Relaxed structures from a DFT study of interstitial N at the C core of the Lomer edge dislocation in SiC (F-43m)

They can include metastable forms and reference structures, such as a clean host or a free molecule. Learned potentials proposed many of the starting structures, and made any amorphous part.

The defect in the dipole's cell (C280NSi280, net moment 1 μB), relaxed in r2SCAN:
561
Lattice="15.3561 -15.482 -1.5404 15.3562 15.482 1.5401 0 0 12.3218" pbc="T T T"
Si 15.337 -13.807 -0.002
C 16.983 -12.718 -0.001
C 13.943 -12.633 -0.003
Si 15.748 -9.394 -0.001
Si 18.824 -9.446 0
Si 12.738 -9.318 -0.002
Si 9.727 -9.209 -0.002
C 20.423 -8.361 0
C 14.275 -8.264 -0.001
C 17.31 -8.306 0
C 8.185 -8.198 -0.001
C 11.268 -8.209 -0.002
Si 6.648 -5.164 -0.001
Si 9.722 -5.164 -0.001
Si 12.727 -5.074 -0.001
Si 15.717 -4.993 -0.001
Si 18.793 -4.962 -0.002
Si 21.914 -4.929 -0.014
Si 25.093 -4.876 0.019
C 8.185 -4.178 0
C 5.179 -4.06 0
C 11.191 -4.06 0
C 14.153 -3.908 0
C 17.194 -3.864 0.001
C 20.298 -3.809 0.002
C 23.455 -3.762 -0.01
C 26.744 -3.77 0.016
Si 7.04 -1.04 0
Si 9.336 -1.04 0
Si 4.188 -0.675 0
Si 12.192 -0.676 0
Si 1.149 -0.575 -0.002
Si 15.239 -0.582 0.001
Si 18.34 -0.517 0.001
Si 28.779 -0.486 -0.014
Si 21.544 -0.384 0.011
N 24.366 -1.544 1.286
C 15.095 -14.892 1.54
Si 14.086 -11.552 1.54
Si 17.13 -11.627 1.541
C 18.761 -10.561 1.541
C 15.671 -10.484 1.54
C 12.682 -10.371 1.539
Si 8.184 -7.186 1.539
Si 11.268 -7.189 1.539
Si 14.28 -7.198 1.54
Si 17.314 -7.198 1.541
Si 20.416 -7.219 1.544
Si 23.529 -7.213 1.544
C 6.639 -6.178 1.54
C 9.73 -6.178 1.539
C 12.771 -6.12 1.54
C 15.778 -6.085 1.541
C 18.849 -6.084 1.542
C 21.959 -6.059 1.545
Si 8.186 -3.176 1.54
Si 5.255 -3.018 1.54
Si 11.118 -3.018 1.54
Si 14.023 -2.823 1.541
Si 17.054 -2.763 1.542
Si 20.141 -2.686 1.546
C 6.773 -2.049 1.54
C 9.6 -2.049 1.54
C 3.941 -1.756 1.54
C 12.434 -1.758 1.541
C 15.439 -1.67 1.541
C 18.5 -1.615 1.543
C 28.603 -1.583 1.538
C 25.693 -1.26 1.509
Si 6.242 1.437 1.541
Si 10.138 1.436 1.541
Si 3.061 1.603 1.54
Si 13.323 1.599 1.541
Si 16.413 1.662 1.542
Si 19.438 1.752 1.541
Si 27.69 1.795 1.525
Si 22.271 2.067 1.538
Si 24.849 2.092 1.534
C 8.188 2.41 1.542
C 4.787 2.657 1.541
C 11.592 2.657 1.542
C 14.759 2.758 1.542
C 17.814 2.826 1.542
C 20.711 3.033 1.541
C 26.401 3.057 1.537
C 23.548 3.318 1.541
Si 6.618 5.944 1.542
Si 9.75 5.947 1.542
Si 12.9 6.042 1.542
Si 15.983 6.084 1.541
Si 18.994 6.157 1.54
Si 22.001 6.27 1.54
C 8.182 7.109 1.542
C 11.295 7.132 1.543
C 14.416 7.178 1.542
C 17.455 7.214 1.541
C 20.46 7.271 1.54
Si 18.998 10.408 1.54
Si 12.908 10.539 1.544
Si 16.002 10.493 1.54
C 14.522 11.627 1.542
C 17.571 11.576 1.54
Si 23.18 -2.691 1.554
Si 26.968 -2.652 1.556
C 21.607 -1.524 1.552
Si 15.33 -13.809 3.083
C 16.978 -12.72 3.081
C 13.936 -12.635 3.084
Si 15.747 -9.394 3.081
Si 18.823 -9.446 3.083
Si 12.736 -9.317 3.079
Si 9.726 -9.209 3.079
C 20.422 -8.362 3.086
C 14.274 -8.264 3.08
C 17.309 -8.306 3.082
C 8.184 -8.197 3.079
C 11.267 -8.208 3.079
Si 6.647 -5.164 3.08
Si 9.721 -5.163 3.08
Si 12.726 -5.074 3.08
Si 15.717 -4.993 3.082
Si 18.792 -4.963 3.087
Si 21.915 -4.927 3.106
Si 25.094 -4.878 3.073
C 8.185 -4.178 3.08
C 5.178 -4.06 3.08
C 11.191 -4.06 3.08
C 14.153 -3.907 3.081
C 17.194 -3.864 3.082
C 20.297 -3.811 3.088
C 23.458 -3.753 3.104
C 26.745 -3.784 3.078
Si 7.039 -1.04 3.081
Si 9.336 -1.04 3.081
Si 4.187 -0.675 3.081
Si 12.191 -0.676 3.081
Si 1.147 -0.576 3.081
Si 15.238 -0.582 3.082
Si 18.335 -0.517 3.084
Si 28.781 -0.494 3.085
Si 21.523 -0.382 3.082
Si 25.68 -0.269 3.136
C 5.903 0.379 3.081
C 10.474 0.378 3.082
C 2.812 0.52 3.081
C 13.569 0.516 3.082
C 16.653 0.576 3.083
C 19.75 0.667 3.083
C 27.398 0.722 3.092
C 22.742 1.035 3.074
C 24.395 1.066 3.073
Si 8.187 3.578 3.082
Si 4.91 3.762 3.082
Si 11.465 3.763 3.082
Si 14.605 3.851 3.082
Si 17.657 3.914 3.082
Si 20.612 4.09 3.079
Si 26.484 4.105 3.079
Si 23.544 4.284 3.078
C 6.596 4.783 3.083
C 9.777 4.785 3.083
C 12.968 4.923 3.082
C 16.066 4.991 3.082
C 19.056 5.101 3.08
C 22.013 5.265 3.08
C 25.074 5.268 3.079
Si 11.29 8.28 3.083
Si 14.405 8.29 3.082
Si 17.444 8.284 3.081
Si 20.458 8.292 3.08
C 9.73 9.443 3.085
C 12.861 9.409 3.082
C 15.944 9.399 3.081
C 18.953 9.362 3.08
Si 14.679 12.732 3.079
Si 17.707 12.661 3.08
C 16.296 13.82 3.08
C 15.074 -14.9 4.619
Si 14.082 -11.553 4.622
Si 17.127 -11.628 4.622
C 18.76 -10.562 4.623
C 15.669 -10.484 4.622
C 12.679 -10.37 4.619
Si 8.184 -7.185 4.62
Si 11.268 -7.187 4.619
Si 14.282 -7.196 4.62
Si 17.317 -7.196 4.624
Si 20.419 -7.218 4.631
Si 23.535 -7.21 4.626
C 6.638 -6.178 4.62
C 9.73 -6.178 4.62
C 12.772 -6.119 4.62
C 15.78 -6.084 4.622
C 18.854 -6.084 4.627
C 21.963 -6.061 4.639
Si 8.186 -3.175 4.621
Si 5.251 -3.017 4.621
Si 11.12 -3.017 4.621
Si 14.033 -2.822 4.621
Si 17.084 -2.762 4.622
Si 20.237 -2.676 4.623
Si 26.838 -2.661 4.618
Si 23.517 -2.541 4.606
C 6.771 -2.049 4.621
C 9.601 -2.049 4.621
C 3.933 -1.757 4.621
C 12.44 -1.758 4.621
C 15.456 -1.671 4.622
C 18.547 -1.615 4.622
C 28.54 -1.603 4.616
C 21.755 -1.489 4.622
C 25.332 -1.471 4.597
Si 6.239 1.437 4.622
Si 10.138 1.436 4.622
Si 3.056 1.601 4.622
Si 13.323 1.599 4.622
Si 16.412 1.661 4.623
Si 19.435 1.753 4.622
Si 27.681 1.788 4.632
Si 22.26 2.068 4.614
Si 24.84 2.091 4.621
C 8.187 2.41 4.623
C 4.784 2.657 4.622
C 11.592 2.657 4.622
C 14.758 2.758 4.622
C 17.813 2.827 4.622
C 20.705 3.036 4.618
C 26.394 3.054 4.62
C 23.542 3.315 4.616
Si 6.618 5.943 4.624
Si 9.75 5.947 4.624
Si 12.901 6.041 4.623
Si 15.982 6.084 4.622
Si 18.994 6.157 4.62
Si 22.001 6.27 4.62
C 8.181 7.109 4.625
C 11.295 7.132 4.623
C 14.416 7.178 4.622
C 17.455 7.214 4.621
C 20.46 7.271 4.62
Si 18.997 10.408 4.621
Si 12.91 10.532 4.623
Si 16.002 10.493 4.621
C 14.521 11.626 4.619
C 17.57 11.576 4.62
Si 15.319 -13.814 6.159
C 16.973 -12.723 6.16
C 13.923 -12.644 6.156
Si 15.75 -9.391 6.16
Si 18.825 -9.445 6.164
Si 12.737 -9.315 6.158
Si 9.725 -9.208 6.158
C 20.426 -8.361 6.168
C 14.276 -8.262 6.16
C 17.313 -8.304 6.162
C 8.184 -8.197 6.159
C 11.267 -8.207 6.159
Si 6.647 -5.163 6.161
Si 9.723 -5.163 6.16
Si 12.73 -5.073 6.16
Si 15.726 -4.99 6.161
Si 18.813 -4.953 6.164
Si 21.959 -4.883 6.166
Si 25.118 -4.874 6.162
C 8.185 -4.178 6.161
C 5.177 -4.059 6.161
C 11.193 -4.06 6.161
C 14.159 -3.907 6.161
C 17.209 -3.862 6.162
C 20.331 -3.795 6.165
C 26.75 -3.786 6.161
C 23.541 -3.688 6.161
Si 7.037 -1.04 6.161
Si 9.336 -1.04 6.161
Si 4.18 -0.676 6.161
Si 12.194 -0.677 6.162
Si 1.131 -0.579 6.161
Si 15.245 -0.584 6.162
Si 18.349 -0.519 6.163
Si 28.74 -0.509 6.16
Si 21.547 -0.371 6.164
Si 25.54 -0.364 6.157
C 5.899 0.378 6.161
C 10.475 0.378 6.162
C 2.803 0.517 6.161
C 13.572 0.515 6.162
C 16.66 0.575 6.163
C 19.758 0.668 6.163
C 27.337 0.683 6.155
C 22.727 1.06 6.16
C 24.365 1.067 6.157
Si 8.187 3.578 6.163
Si 4.909 3.762 6.163
Si 11.466 3.763 6.163
Si 14.605 3.851 6.163
Si 17.656 3.915 6.162
Si 20.61 4.091 6.159
Si 26.48 4.105 6.159
Si 23.542 4.282 6.158
C 6.596 4.783 6.164
C 9.777 4.785 6.164
C 12.969 4.923 6.163
C 16.065 4.991 6.162
C 19.055 5.102 6.161
C 22.012 5.264 6.159
C 25.071 5.268 6.158
Si 11.291 8.283 6.163
Si 14.405 8.29 6.163
Si 17.444 8.283 6.161
Si 20.457 8.292 6.161
C 12.863 9.409 6.163
C 15.944 9.399 6.162
C 18.953 9.362 6.161
C 9.735 9.452 6.161
Si 14.642 12.727 6.16
Si 17.694 12.661 6.161
C 16.274 13.816 6.159
C 15.076 -14.899 7.7
Si 17.128 -11.628 7.699
Si 14.086 -11.549 7.691
C 18.761 -10.563 7.701
C 15.672 -10.482 7.696
C 12.681 -10.368 7.695
Si 8.185 -7.186 7.7
Si 11.269 -7.188 7.7
Si 14.285 -7.195 7.7
Si 17.323 -7.193 7.702
Si 20.432 -7.206 7.704
Si 23.543 -7.204 7.705
C 6.639 -6.178 7.701
C 9.731 -6.178 7.7
C 12.774 -6.119 7.7
C 15.785 -6.083 7.701
C 18.864 -6.077 7.703
C 21.986 -6.035 7.706
Si 8.186 -3.175 7.701
Si 5.25 -3.017 7.701
Si 11.122 -3.017 7.701
Si 14.037 -2.822 7.702
Si 17.091 -2.761 7.703
Si 20.251 -2.67 7.705
Si 26.835 -2.663 7.703
Si 23.542 -2.537 7.708
C 6.771 -2.049 7.701
C 9.602 -2.049 7.701
C 3.931 -1.758 7.701
C 12.442 -1.759 7.702
C 15.46 -1.671 7.702
C 18.554 -1.615 7.704
C 28.533 -1.606 7.7
C 21.767 -1.484 7.706
C 25.321 -1.477 7.698
Si 6.237 1.436 7.702
Si 10.139 1.436 7.702
Si 3.052 1.6 7.701
Si 13.325 1.598 7.702
Si 16.415 1.66 7.703
Si 19.437 1.753 7.704
Si 27.657 1.767 7.695
Si 22.257 2.078 7.701
Si 24.836 2.085 7.699
C 8.188 2.41 7.703
C 4.782 2.656 7.702
C 11.593 2.656 7.703
C 14.76 2.757 7.703
C 17.814 2.826 7.703
C 20.702 3.041 7.702
C 26.389 3.052 7.696
C 23.543 3.318 7.699
Si 6.621 5.945 7.705
Si 9.752 5.948 7.704
Si 12.901 6.042 7.703
Si 15.983 6.084 7.702
Si 18.994 6.157 7.702
Si 22 6.27 7.7
C 8.186 7.111 7.706
C 11.297 7.134 7.704
C 14.417 7.178 7.703
C 17.455 7.214 7.702
C 20.459 7.271 7.701
Si 18.996 10.409 7.701
Si 12.911 10.537 7.703
Si 16.001 10.494 7.702
C 14.519 11.625 7.701
C 17.568 11.576 7.701
Si 15.333 -13.806 9.235
C 16.981 -12.719 9.239
C 13.945 -12.626 9.225
Si 15.75 -9.393 9.238
Si 18.826 -9.445 9.239
Si 12.738 -9.317 9.237
Si 9.727 -9.209 9.239
C 20.426 -8.361 9.239
C 14.276 -8.264 9.239
C 17.313 -8.305 9.24
C 8.185 -8.198 9.24
C 11.268 -8.209 9.239
Si 6.648 -5.163 9.241
Si 9.723 -5.163 9.241
Si 12.731 -5.073 9.241
Si 15.727 -4.99 9.242
Si 18.815 -4.952 9.243
Si 21.962 -4.879 9.247
Si 25.119 -4.87 9.25
C 8.185 -4.178 9.241
C 5.178 -4.06 9.241
C 11.194 -4.06 9.241
C 14.16 -3.907 9.242
C 17.209 -3.862 9.243
C 20.333 -3.794 9.245
C 26.752 -3.784 9.248
Si 7.038 -1.04 9.241
Si 9.336 -1.04 9.241
Si 4.181 -0.676 9.242
Si 12.195 -0.677 9.242
Si 1.132 -0.579 9.241
Si 15.246 -0.584 9.242
Si 18.351 -0.518 9.244
Si 28.742 -0.506 9.239
Si 21.551 -0.37 9.248
Si 25.549 -0.359 9.239
C 5.9 0.378 9.242
C 10.476 0.377 9.242
C 2.804 0.518 9.242
C 13.573 0.515 9.242
C 16.66 0.575 9.243
C 19.759 0.668 9.245
C 27.343 0.689 9.232
C 22.731 1.062 9.242
C 24.37 1.07 9.24
Si 8.188 3.578 9.243
Si 4.91 3.761 9.242
Si 11.466 3.763 9.243
Si 14.605 3.851 9.243
Si 17.656 3.915 9.243
Si 20.61 4.092 9.243
Si 26.482 4.109 9.233
Si 23.542 4.285 9.239
C 6.598 4.783 9.243
C 9.778 4.785 9.244
C 12.969 4.924 9.243
C 16.065 4.992 9.243
C 19.055 5.102 9.242
C 22.011 5.265 9.24
C 25.072 5.27 9.237
Si 11.294 8.284 9.244
Si 14.405 8.291 9.243
Si 17.444 8.284 9.242
Si 20.458 8.292 9.241
C 12.865 9.411 9.244
C 15.944 9.4 9.242
C 18.953 9.362 9.241
C 9.741 9.454 9.246
Si 14.638 12.727 9.242
Si 17.692 12.661 9.241
C 16.27 13.815 9.241
C 23.544 -3.683 9.258
C 15.099 -14.89 10.778
Si 17.131 -11.627 10.78
Si 14.088 -11.55 10.774
C 18.763 -10.561 10.781
C 15.673 -10.482 10.779
C 12.683 -10.37 10.778
Si 8.185 -7.186 10.781
Si 11.269 -7.189 10.78
Si 14.282 -7.197 10.78
Si 17.317 -7.197 10.78
Si 20.42 -7.218 10.777
Si 23.536 -7.209 10.784
C 6.639 -6.178 10.781
C 9.731 -6.178 10.781
C 12.773 -6.12 10.78
C 15.78 -6.085 10.781
C 18.854 -6.084 10.78
C 21.964 -6.06 10.772
Si 8.186 -3.175 10.781
Si 5.252 -3.017 10.781
Si 11.121 -3.018 10.781
Si 14.034 -2.822 10.782
Si 17.086 -2.761 10.783
Si 20.243 -2.674 10.788
Si 26.842 -2.65 10.788
Si 23.534 -2.524 10.819
C 6.772 -2.049 10.782
C 9.602 -2.049 10.781
C 3.934 -1.757 10.782
C 12.441 -1.758 10.782
C 15.457 -1.671 10.783
C 18.549 -1.615 10.785
C 28.544 -1.599 10.783
C 21.762 -1.488 10.792
C 25.351 -1.457 10.79
Si 6.241 1.436 10.782
Si 10.138 1.436 10.782
Si 3.058 1.602 10.781
Si 13.324 1.599 10.782
Si 16.414 1.661 10.783
Si 19.438 1.752 10.785
Si 27.693 1.802 10.753
Si 22.263 2.071 10.787
Si 24.845 2.101 10.774
C 8.189 2.41 10.783
C 4.786 2.656 10.782
C 11.593 2.657 10.783
C 14.759 2.758 10.783
C 17.814 2.826 10.783
C 20.706 3.037 10.784
C 26.399 3.062 10.77
C 23.543 3.322 10.779
Si 6.621 5.945 10.783
Si 9.752 5.948 10.784
Si 12.901 6.043 10.784
Si 15.982 6.084 10.783
Si 18.994 6.157 10.783
Si 22.001 6.27 10.781
C 8.186 7.112 10.784
C 11.297 7.134 10.785
C 14.416 7.179 10.784
C 17.455 7.214 10.782
C 20.46 7.271 10.782
Si 18.997 10.409 10.781
Si 12.911 10.539 10.784
Si 16.001 10.494 10.782
C 14.519 11.626 10.783
C 17.569 11.576 10.782
Si 25.686 -0.249 12.259
C 5.904 0.379 12.322
C 10.474 0.378 12.323
C 2.814 0.52 12.321
C 13.57 0.516 12.323
C 16.655 0.576 12.323
C 19.755 0.666 12.325
C 27.417 0.748 12.277
C 22.748 1.044 12.324
C 24.403 1.087 12.316
Si 8.188 3.579 12.323
Si 4.911 3.762 12.322
Si 11.466 3.763 12.323
Si 14.606 3.851 12.323
Si 17.657 3.914 12.323
Si 20.613 4.09 12.323
Si 26.485 4.106 12.315
Si 23.545 4.283 12.321
C 6.597 4.783 12.323
C 9.777 4.785 12.324
C 12.969 4.923 12.324
C 16.066 4.991 12.323
C 19.056 5.101 12.323
C 22.014 5.264 12.322
C 25.075 5.268 12.32
Si 11.291 8.285 12.326
Si 14.405 8.292 12.324
Si 17.444 8.284 12.322
Si 20.458 8.292 12.321
C 12.862 9.413 12.326
C 15.944 9.4 12.322
C 18.953 9.362 12.322
C 9.736 9.455 12.33
Si 14.644 12.729 12.322
Si 17.695 12.661 12.322
C 16.276 13.817 12.322
